Computed values

crystal, space group, case, theory, remark, result
MgZn2WO6, R3, "Cu_Zn center (3-fold site), 1/8 substitution", optB86b-vdW, doubtful: it includes the strain energy of another functional's geometry, substitution energy E_sub 2.5 eV
Hf4SiN3, P63/mmc, "C substituting for N (site 1 of 2), 1 in 18", DFT (PBEsol), "doubtful: the k-mesh, or the interpolation on it, may be too coarse", N(E) within ~0.4 eV of EF 0.340 states/eV per atom
RuCo2PtAl4, Cmmm, "neutral Al-on-Ru antisite, 32-atom cell", DFT (PBEsol), -, N(E) within ~0.4 eV of EF 0.395 states/eV per atom; spin polarization around the Fermi energy 4.53 %; total spin moment per cell 2.683 μ_B; maximum atom-resolved spin moment 0.403 μ_B
Cd3Zn3S4Se2, P1, "neutral Se_S center (site 1 of 2), 36-atom cell, chemical potentials of the pure elements", PET-OMat-S (machine-learned potential), -, formation energy 0.2 eV
Co3PtNi3(0001) surface, P6_3/m, 8.2 Å thick layer, DFT (PBEsol), -, work function Φ 5.2 eV
Pt2ZnGe2, -, "(11-20) surface slab, ~9 Å thick, indexed on the ordered crystal's axes", DFT (r2SCAN), -, work function Φ 4.5 eV
Sr2Ni2As2N, C2/m, -, DFT (r2SCAN), -, min. internuclear distance 1.797 angstrom
Ti3V2CN4, I4mm, "neutral N vacancy (site 2 of 4), 50-atom cell, from the pure elements", hybrid DFT (HSE06), doubtful: it includes the strain energy of another functional's geometry, formation energy 1.8 eV